First-principles data

HfK2O6Ta (Fm-3m, no. 225), neutral K vacancy defect, 40-atom supercell by HSE => average DOS within approximately ±0.4 eV of the Fermi level 0.451 states/eV per atom
RuIr (Cm), Au substituting for Ru (site 5 of 5), 1 in 15 by r²SCAN => substitution energy E_sub 1.5 eV
Ca3Ga4Mg2 (C2/m, no. 12), neutral Ca vacancy defect (11-fold site), 27-atom supercell by r²SCAN => average DOS within approximately ±0.4 eV of the Fermi level 0.430 states/eV per atom
C4HfMoTa2 (C2/m, no. 12), (010) surface, 7.9-Å-thick slab by r2SCAN+SOC (remark: doubtful: it includes the strain energy of another functional's geometry) => surface energy γ 3.3 J/m²
Mo6V (R-3m, no. 166), (0001) surface, 6.3-Å-thick slab by HISS => calculated electronic band gap 0.0 eV
AlLa3Zn2 (P4/mmm, no. 123), (110) surface, 10.4-Å-thick slab by GGA-PBEsol => surface energy γ 0.9 J/m²
2H beta-CCuNS, Nb substituting for Cu, 1/8 substitution by optB86b-vdW (remark: doubtful: it includes the strain energy of another functional's geometry) => substitution energy E_sub 2.6 eV
Ru4FeAl5 (P4/mmm), neutral Al-on-Ru antisite (8-fold site), 40-atom cell by r²SCAN (remark: doubtful) => average DOS within approximately ±0.4 eV of the Fermi level 0.475 states/eV per atom, net spin magnetic moment per cell 8.844 μ_B